DFT results

tetragonal perovskite lead titanate, point defect Cu_i | hybrid DFT (HSE06) (remark: a lower state may be missing; a further charge may be stable; this method missed its lab check) | lower end of the stable charge-state range: 0.00 e